Simulation summary

Task: estimate the r²SCAN+rVV10 result for a shorted capacitor of wurtzite Al0.67Sc0.33N (0001) between Ti-ended TiN(111) electrodes (8 cation planes thick, ordered alloy with zigzag chains of the rarer cation, rock-salt TiN strained to fit the film, abrupt single-domain model, with 1 N added for each outermost cation at its top interface, at the top electrode) (remark: this method missed its lab check; the electrode is strained by up to 5.6%; an electrode reconstructed; includes any change in the interface's bonding).
Answer: ferroelectric modulation of the electron barrier height (polarisation away from minus towards the electrode) 0.04 eV, change in electron Schottky barrier height on polarization reversal, scaled to a thick film (P away from minus toward the electrode) 0.04 eV and effective screening length of the metal–ferroelectric interface 0.002 Å

Q: What does ωB97M-V//ωB97X-D3(BJ) give for the gas-phase dissociative ionization e⁻ + SiH(OEt) → SiH + OEt⁺ (rearranged) + 2 e⁻ (remark: not checked against measurements)?
A: The thermochemical threshold E_th(0 K) is 10.93 eV.

Q: What does RPBE ΔSCF on r²SCAN+rVV10 geometries give for a surface Ru atom (bonded to 9 Ru, and to Br of the adsorbate; level with the adsorbate-free surface's top heavy atom; one of 9 alike) beside reacted SiBr4 (split into BrSi (on Ru) and 3 × Br (on Ru)) on bare Ru(0001) (coverage 0.99 per nm²) (remark: its lab check passed, but had no case like this; other products may be lower)?
A: The E_B(Ru 3d5/2) (E_F = 0, calibrated to one experimental line) is 279.75 eV and the ruthenium 3d5/2 core-electron binding energy shift (ΔCEBE) from the same level in the substrate is -0.24 eV.

Q: What does CCSD(T)//ωB97X-D3(BJ) give for the dissociative attachment of a free electron to TeCl(NCO) (gas phase, products Te(NCO)⁻ and Cl) (remark: not checked against measurements)?
A: The thermochemical threshold E_th(0 K) is 0.03 eV.

Q: What does transition-state theory on HSE06-D3(BJ)//r²SCAN+rVV10 give for aniline adsorbed on fluorine-functionalized amorphous Al2O3 at a coverage of 7.2 F/nm² (A = 1.11 nm², P = 10 Pa) (remark: not checked against measurements; includes a rearrangement of the surface; one patch of a glass that a learned potential made; the slab has a lower form)?
A: The log10 of the equilibrium fractional coverage by the intact molecule at 250 °C, ignoring reactions is 0.0.

Task: estimate the HSE06-D3(BJ)//r²SCAN+rVV10 result for the reaction C6H6N* + H* → aniline at a full inhibitor layer of aniline (bound by aniline + OH* → C6H6N* + H2O; 4.2 per nm²) on Cu2O(100) with 5.6 bridging OH per nm² (a model of copper's native oxide) (1.43 nm² cell) (remark: r2SCAN+rVV10 missed its lab check on layers' densities and losses).
Answer: ΔE_rxn (adsorbed products) 2.01 eV, energy of reaction to the separated products 4.08 eV and desorption energy of the gaseous by-product 2.07 eV

Task: estimate the ωB97M-V/SMD//B3LYP-D4 with no outer waters result for the aqueous equilibrium [MoO3(C2H3O2)]⁻ + C2H4O2 ⇌ [MoO3(C2H3O2)(C2H4O2)]⁻ (ligand, in any protonation state: acetate) (remark: not checked against measurements, and ωB97M-V/SMD's mean absolute error on binding constants is 8.1 log units).
Answer: decimal logarithm of the equilibrium constant K at 25 °C -1.1 and standard reaction free energy ΔG° at 25 °C 6.4 kJ mol⁻¹

Task: estimate the rev-vdW-DF2//r²SCAN+rVV10 result for the reaction [C2H5S]* + HfCp(NMe2)3 → NMe2* + [C2H5S]Hf(C5H5)(NMe2)2 (HfCp(NMe2)3 = (cyclopentadienyl)tris(dimethylamido)hafnium) at a full inhibitor layer of ethanethiol (bound by EtSH → C2H5S* + ½ H2; 6.1 per nm²), less one molecule per cell, on bare Cu(111) (1.48 nm² cell) (remark: not checked against measurements; the separated products may be too high).
Answer: overall reaction energy, separated reactants to separated products 1.22 eV

Task: estimate the r²SCAN ΔSCF on r²SCAN+rVV10 geometries result for an O atom (in a molecule with no bond to the surface; bonded to H and O; donating an H bond to O; one of 2 alike) of intact adsorbed H2O2 on amorphous SiO2 with 4.1 OH groups/nm² (coverage 0.69 × 10¹⁴ cm⁻²) (remark: its lab check passed, but had no case like this; one small patch, and a learned potential made the glass; the surface is metastable, as it has a lower form).
Answer: O 1s XPS shift due to initial-state effects, measured from the substrate's own peak 1.23 eV

Task: estimate the r2SCAN result for substitutional hydrogen on an oxygen site, H_O, in amorphous indium gallium zinc oxide (In:Ga:Zn = 1:1:2) (q = +1, H–In = 1.72 Å, nearest O at 2.52 Å from H) (remark: a learned potential made the glass; this method's wavenumbers just missed their lab check).
Answer: highest hydrogen mode frequency, harmonic 1781 cm-1 and Q_B(H) -0.34 e

Q: What does ωB97X-D3(BJ) give for the product adduct in the gas-phase ligand-exchange reaction of Zn(CH3)2 with BH3 to give ZnH(CH3) and BH2CH3 (spin singlet)?
A: The r_B–C (bond formed during the reaction) is 1.60 Å and the bond order (Mayer) of the B–C bond formed on going from reactants to products is 1.16.

Q: What does ωB97M(2)//PBE0-D3(BJ) give for the gas-phase reaction Si(NMe2)3(OiPr) → Si(NMe2)3 + OiPr (remark: not checked against measurements)?
A: The bond dissociation energy at 298 K (as an enthalpy) is 519.2 kJ mol⁻¹.

Task: estimate the r²SCAN+rVV10//rev-vdW-DF2 result for the reaction Al(CH3CH(CH2)CH3)3* → Al(CH3CH(CH2)CH3)2* + CH3CH(CH2)CH3* on Al-terminated θ-CuAl2(001) precovered with 1.6 dmap per nm² (1.83 nm² cell, dmap: 1-dimethylamino-2-propoxide) (remark: the same calculation in rev-vdW-DF2 missed its lab check on clean surfaces' barriers; the surface itself rearranges; the layer rearranges into a higher form than its reference, and a lower one may exist).
Answer: transition-state energy referenced to the vapor-phase reactant -0.61 eV

Task: estimate the PBE0-D3(BJ) result for the gas-phase reaction YI → Y + I.
Answer: Y-I bond length to the leaving ligand in the reactant 2.771 Å, total bond order to the leaving ligand (Wiberg-Mayer analysis) 1.19, k_rel (relaxed force constant) of the bond undergoing dissociation 136 N/m, Bader charge of the leaving ligand in the reactant -0.68 e and ΔE_elec for dissociation into unrelaxed fragments 385 kJ mol⁻¹

Q: What does PBEsol + non-self-consistent spin-orbit coupling on rescaled r²SCAN geometries give for an unsupported (110) film with a thickness of 1.06 nm, made of AlIr in Pm-3m, cubic (5 layers of atoms, upper face decorated with ordered oxygen adatoms at an areal density of 7.9 nm⁻²)?
A: The density of states at the Fermi energy per conductor atom is 0.288 states/(eV atom).

Task: estimate the r²SCAN+rVV10 result for a free-standing (100) slab of tetragonal (P42/nmc) Hf0.5Zr0.5O2 with 8 cation layers (top and bottom each with 3 NH instead of O per 37 Å² cell, alternating atomic layers of Hf and Zr, (hkl) in the 3.6 × 3.6 × 5.2 Å setting) (remark: not checked against measurements; it may have no barrier to the lower form; only metastable).
Answer: out-of-plane distance between metal-ion layers 1 and 2, numbered from each free surface and averaged over the two 1.524 Å, out-of-plane distance between metal-ion layers 2 and 3, numbered from each free surface and averaged over the two 1.883 Å, out-of-plane distance between metal-ion layers 3 and 4, numbered from each free surface and averaged over the two 1.797 Å and out-of-plane distance between metal-ion layers 4 and 5, numbered from each free surface and averaged over the two 1.785 Å